First-principles data

r2SCAN+rVV10 shifted to the HSE06 gap predicts that Ag3NpCl7 in Cm has a refractive index at 589 nm (at 62° from a) of 2.00, a refractive index at 589 nm (along b) of 2.05 and a refractive index at 589 nm (at 17° from c) of 2.06.
r2SCAN shifted to the HSE06 gap predicts that BiDySr2O6 in No. 148 has a refractive index at 589 nm (across c) of 2.04 and a refractive index at 589 nm (along c) of 2.01.